Computed values

When fcc Rh symmetric tilt Σ5 (210)/[001] GB with Ru solute (Rh-site substitution at the site of greatest compression, GB area per solute 0.81 nm²) is calculated with r²SCAN (remark: this method missed its lab check), the segregation energy from a substitutional site in bulk Rh (negative if bound) is -0.02 eV. We ran GGA-PBEsol on silicon at the coincidence-lattice interface of rhodium (111) with the aluminum-terminated (0001) face of α-phase Al2O3 (areal solute density 1/0.75 nm⁻², commensurate 3:1 surface cells, θ = 30°, ε(Al2O3) = -2.2%, -2.2%) (remark: not checked against measurements; an idealized interface, with no sites tried inside the Al2O3; the cell's two interfaces act on each other across the thin layer) and found that its segregation energy from a substitutional site in bulk Rh (negative if bound) (most stable site) is -0.41 eV. We ran r²SCAN on phosphorus at the coincidence-lattice interface of rhodium (111) with the (0001) face of β-phase Si3N4 (energetically preferred interstitial site, solute coverage of one atom per 1.56 nm², surface unit cells matched 25:3, relative rotation 30°, 2% and 2% strain on Si3N4) (remark: not checked against measurements; an idealized interface, with no sites tried inside the Si3N4) and found that its segregation energy from a substitutional site in bulk Rh (negative if bound) is -0.85 eV. We ran r²SCAN on Mn segregant at the Ti-terminated Rh(111)/TiN(111) coincidence interface (most compressed Rh site substituted (one solute per 1.00 nm²), 16:13 commensurate cells, misorientation 13.9°, TiN strains -0.4% and -0.4%) (remark: not checked against measurements; an idealized interface, with no sites tried inside the TiN) and found that its segregation energy from a substitutional site in bulk Rh (negative if bound) is 0.04 eV. When S at the coincidence interface of Rh(111) with bcc Ta(110) (substituting on the most compressed Rh site, one solute atom per 0.75 nm², matched at 6:5 surface cells, rotated by 19.5°, Ta strained by -0.4% and -2.4%) is calculated with r²SCAN (remark: not checked against measurements; an idealized interface, with no sites tried inside the Ta), the segregation energy from a substitutional site in bulk Rh (negative if bound) is -0.29 eV. We ran r2SCAN+rVV10 on silicon at the coincidence interface joining Rh(111) to a graphene bilayer (substituting on the most compressed Rh site, one solute atom per 0.81 nm², matched at 13:16 surface cells, rotated by 13.9°, graphene strained by -1.6% and -1.6%) (remark: not checked against measurements; an idealized interface, with no sites tried inside the graphene) and found that its segregation energy from a substitutional site in bulk Rh (negative if bound) is -0.26 eV. When W at the Rh(111)/3C-SiC(111) coincidence interface with Si-terminated SiC (areal solute density 1/0.75 nm⁻², commensurate 4:3 surface cells, θ = 30°, ε(SiC) = 0.7%, 0.7%) is calculated with RPBE (remark: not checked against measurements; an idealized interface, with no sites tried inside the SiC), the segregation energy from a substitutional site in bulk Rh (negative if bound) (most stable site) is -0.07 eV. When titanium at the coincidence-lattice interface of rhodium (111) with the tantalum-terminated (0001) face of WC-type TaN (solute occupying an Rh site 3.3 Å from the interface plane, one per 1.00 nm², surface cells matched 16:13, rotated by 13.9°, TaN strained 1.5% and 1.5%) is calculated with r²SCAN (remark: not checked against measurements; an idealized interface, with no sites tried inside the TaN), the segregation energy from a substitutional site in bulk Rh (negative if bound) is 0.26 eV. When interfacial S at coincident Rh(111)/Ti(0001) (solute coverage 1 atom per 1.00 nm², 16:13 coincidence cell, 13.9° rotation, Ti strained 1.6% and 1.6%) is calculated with r²SCAN (remark: not checked against measurements; an idealized interface, with no sites tried inside the Ti; a lower, rearranged form isn't counted), the segregation energy from a substitutional site in bulk Rh (negative if bound) (most stable site) is -1.20 eV.